GaN(0001), with OH on three in four of the top Ga atoms and H2O on the rest, reaction O-H* + SiH3(NiPr2) → O-SiH3* + HNiPr2 (first ligand exchange), surface supercell of 1.05 nm² | r2SCAN+rVV10 (remark: the polar slab has an unscreened field) | change in zero-point energy on adsorption, before reaction 0.01 eV
single tin adatom at a close-packed step of Pt(100) | r2SCAN+rVV10 (remark: this method missed its lab check on barriers; the program warned about an electronic state) | upper-terrace surface diffusion activation energy, hop mechanism 0.832 eV | Ed for hopping along the lower side of the step edge 0.491 eV | step-down diffusion barrier via the hopping mechanism, relative to the upper-edge site 0.960 eV | ES barrier for descent by hopping, E_saddle(step) − E_saddle(terrace) 0.268 eV | step-edge exchange barrier for downward transport, referenced to the adatom at the upper edge 1.000 eV | additional step-edge barrier for exchange descent, taken as descent saddle energy minus terrace saddle energy 0.308 eV